Computed values

DFT-r2SCAN predicts that NbTa5 (No. 65) has a width of the energy range where the principal components of Re ε differ in sign of 0.00 eV and a mean imaginary part of the interband dielectric function from 800 to 2500 nm of 7.3.
DFT-r2SCAN predicts that LaRhSbO6 (P312) has an n-type DOS effective mass of 5.7 mₑ, an effective density of states at the conduction band edge at 300 K of 3.4e+20 cm⁻³, an E(next same-spin CB) − E(lowest CB) of 2.34 eV, a spin splitting between the conduction band edges of 2.14 eV, a hole mass of 3.1 mₑ and a density of states effective mass of holes of 2.4 mₑ.
DFT-HSE06 predicts that InZnLaS3 (No. 62) has a calculated E_g of 1.77 eV.
DFT-r2SCAN gives ScY3S6 (No. 148) a minimum Sc–S interatomic distance of 2.55 Å and a minimum Y–S interatomic distance of 2.70 Å.
r²SCAN with spin–orbit coupling predicts that Li2PbSnBr6 (R3) has a magnitude of the valence-band spin splitting of 64 meV and a spin splitting of the conduction band of 230 meV.
DFT-r2SCAN gives Pa4BaO10 (No. 139) a color coordinate L* of 38, an a* value of 3, a CIELAB b* of -10 and a chroma C* of 10.
r²SCAN shifted to the HSE06 gap gives Cd2Rb3SbO6 (No. 12) a photon energy at which the direct absorption coefficient reaches 1 μm⁻¹ of 3.97 eV, a calculated excess of the optical onset over the energy gap of 0.74 eV, a photon energy at which the direct absorption coefficient reaches 10 μm⁻¹ of 4.66 eV, a direct contribution to the absorption coefficient at 589 nm of 0.00 per μm and a photovoltaic efficiency limit of a 0.5 μm film from direct optical transitions of 0.4 %.
DFT-r2SCAN predicts that Ga2Cu3CaSb2O12 (No. 201) has an n-type DOS effective mass of 13 mₑ, an effective density of states at the conduction band edge at 300 K of 1.2e+21 cm⁻³, an E(next same-spin CB) − E(lowest CB) of 0.00 eV, a spin splitting between the conduction band edges of 0.28 eV, a hole mass of 16 mₑ and a density of states effective mass of holes of 18 mₑ.
DFT-HSE06 predicts that CaCl2·H2O (No. 62) has a calculated minimum direct band gap of 6.75 eV and a calculated band gap including spin-orbit coupling of 6.74 eV.
DFT-r2SCAN gives ScGe3 (No. 221) a ħω_p (intraband, unscreened) of 8.57 eV, a lowest plasmon energy ħω_pl of 16.65 eV, a LSPR quality factor −ε′/ε″ (λ = 633 nm) of 0.81, a solar absorptance of an opaque sample of 23 %, a visible transmittance T_vis at a film thickness of 10 nm of 13 % and a mean imaginary part of the interband dielectric function from 800 to 2500 nm of 48.
r²SCAN+U predicts that Ta2CrO6 (No. 2) has a convex hull distance ΔE_hull of 22 meV atom⁻¹, a density ρ of 8.12 g/cm3 and a DFT+SOC formation energy of -2.910 eV per atom.
DFT-r2SCAN predicts that Zn2IrTi5 (No. 139) has a V/N of 15.5 Å3/atom.